First-principles data

Y2PF3 in Cmmm, at 4 GPa
functional: PBEsol
harmonic average of the effective mass of holes over crystal directions: 1.838 mₑ